{"compound": "orthorhombic Co₄PtNiAl₂", "space_group": "Cmmm", "method": "MACE-MPA-0 (machine-learned potential)", "bulk elastic modulus [GPa]": 173}
{"compound": "ScTiCoIn", "space_group": "P4mm", "method": "PET-OMat-S (machine-learned potential)", "bulk elastic modulus [GPa]": 95}
{"compound": "cubic ordered Cs₀.₅Rb₀.₅CuH₂", "space_group": "F4̄3m", "method": "PET-OMat-S (machine-learned potential)", "bulk elastic modulus [GPa]": 35}
{"compound": "tetragonal Al₃Mo₂Cu", "space_group": "P4/mmm", "method": "PET-OMat-S (machine-learned potential)", "bulk elastic modulus [GPa]": 133}
{"compound": "trigonal NbWMoSe₆", "space_group": "P3m1", "method": "rVV10", "bulk elastic modulus [GPa]": 50}
{"compound": "tetragonal WIrNi₂", "space_group": "I4/mmm", "method": "PBEsol", "bulk elastic modulus [GPa]": 303}
{"compound": "tetragonal BaIn₄GeSi₂", "space_group": "P4/mmm", "method": "SevenNet-0 (machine-learned potential)", "bulk elastic modulus [GPa]": 39}
{"compound": "cubic Cu₇Ag", "space_group": "Fm3̄m", "method": "r2SCAN", "bulk elastic modulus [GPa]": 152}
{"compound": "VRuGa", "space_group": "P63/mmc", "system": "on the lattice of VNiGa", "method": "r2SCAN", "bulk elastic modulus [GPa]": 308}
{"compound": "tetragonal MgTaPd₆", "space_group": "P4/mmm", "method": "HISS", "bulk elastic modulus [GPa]": 170}
{"compound": "cubic Cs₂NaCrF₆", "space_group": "Fm3̄m", "method": "r2SCAN", "bulk elastic modulus [GPa]": 43}
{"compound": "triclinic ScAu₃O₆", "space_group": "P1̄", "method": "MACE-MPA-0+D3(BJ) (machine-learned potential)", "remark": "doubtful", "bulk elastic modulus [GPa]": 94}
{"compound": "Fe10InSn", "space_group": "C2/m", "method": "SevenNet-l3i5 (machine-learned potential)", "bulk elastic modulus [GPa]": 148}
{"compound": "trigonal LaBiCu₂O₄", "space_group": "P3̄m1", "method": "PBEsol", "bulk elastic modulus [GPa]": 109}
{"compound": "Li3NbO4", "space_group": "I-43m", "method": "PBEsol", "bulk elastic modulus [GPa]": 101}
{"compound": "CdHgZn3Se5", "space_group": "R3m", "method": "MACE-MPA-0 (machine-learned potential)", "bulk elastic modulus [GPa]": 48}
{"compound": "hexagonal Ti₆Ge₂Pt", "space_group": "P6̄2m", "system": "on the lattice of Ti6Ge2Si", "method": "r2SCAN", "bulk elastic modulus [GPa]": 160}
{"compound": "cubic CoRhAl", "space_group": "F4̄3m", "method": "PET-OMat-S (machine-learned potential)", "bulk elastic modulus [GPa]": 134}
{"compound": "hexagonal LiAl₂B₆", "space_group": "P6/mmm", "method": "r2SCAN", "bulk elastic modulus [GPa]": 181}
{"compound": "tetragonal RbCuC₂", "space_group": "P4₂/mmc", "method": "PBEsol", "bulk elastic modulus [GPa]": 31}
{"compound": "cubic Sr₂HgGe", "space_group": "Pm3̄m", "method": "PET-OMAD-S (machine-learned potential)", "bulk elastic modulus [GPa]": 34}
{"compound": "TiAl6", "space_group": "C2/m", "method": "HSE06", "bulk elastic modulus [GPa]": 91}
{"compound": "rhombohedral K₂Li₂SrP₂", "space_group": "R3̄m", "method": "MACE-MPA-0 (machine-learned potential)", "bulk elastic modulus [GPa]": 17}
{"compound": "tetragonal HfRh", "space_group": "P4/mmm", "system": "on the lattice of TiRh", "method": "r2SCAN", "bulk elastic modulus [GPa]": 341}